Calculated properties

Crystal & Space group & Theory & DOS within ~0.2 eV of E$_{F}$ [states/eV per atom] \\
\hline
LaCo$_{2}$Ge$_{2}$ & I4/mmm, tetragonal & DFT (LDA) & 0.869 \\
NbRuO4 & Cmmm & DFT (PBEsol) & 0.655 \\